Simulation summary

Task: estimate the r²SCAN+rVV10 result for the reaction O-H* + Mn(MeCp)(CO)3 → O-Mn(CO)3* + MeCpH (first ligand exchange) on α-cristobalite SiO2(101) with 4.9 single silanols per nm² (1.63 nm² cell).
Answer: Bader net atomic charge on the reacting O atom, transition state -1.45 e, Bader net atomic charge on the reacting H atom, transition state 0.39 e and Bader net atomic charge on the reacting Mn atom, transition state 1.17 e

Q: What does r²SCAN+rVV10 give for the ligand transfer O* + MoF6 → O-MoF5* + F*, which hands F to a top Al atom (originally bonded to 3 O) on amorphous Al2O3 with an unpassivated surface (1.11 nm² surface cell) (remark: one patch of a glass that a learned potential made)?
A: The QTAIM charge of the reacting O atom in the transition state is -1.24 e, the QTAIM charge of the reacting Al atom in the transition state is 2.59 e, the QTAIM charge of the reacting Mo atom in the transition state is 3.15 e and the QTAIM charge of the reacting F atom in the transition state is -0.85 e.